RuMoVTa (No. 99), biaxially strained by +1% in the (100) plane by r²SCAN+SOC -> near-Fermi-level density of states (DOS, window half-width ≈ 0.2 eV) 0.386 states/eV per atom, Fermi velocity averaged over the Fermi surface 3.795 10⁵ m/s, strain energy 4.802 meV per atom, average in-plane stress (tensile positive) 4.964 GPa
Zr3Mo2 (R-3m), on the lattice of Ti3Mo2 by PBEsol -> near-Fermi-level density of states (DOS, window half-width ≈ 0.2 eV) 1.129 states/eV per atom, isotropically averaged Drude plasma energy 6.370 eV, intraband plasma frequency ωp (E ∥ c) 7.035 eV, directionally averaged resistivity–mean free path product 6.366 10⁻¹⁶ Ω m², basal-plane ρλ 6.932 10⁻¹⁶ Ω m², c-axis resistivity–mean free path product 5.473 10⁻¹⁶ Ω m²
In4N3As (No. 6), fixed In4N3P cell by PBEsol -> near-Fermi-level density of states (DOS, window half-width ≈ 0.2 eV) 0.093 states/eV per atom
GaRhV6 (No. 200) by HISS -> near-Fermi-level density of states (DOS, window half-width ≈ 0.2 eV) 0.609 states/eV per atom, shear modulus (VRH average) 75.54 GPa, Young's modulus E in the Hill approximation 204.1 GPa, single-crystal elastic constant C11 399.4 GPa, single-crystal elastic constant C12 142.8 GPa, single-crystal elastic constant C44 52.21 GPa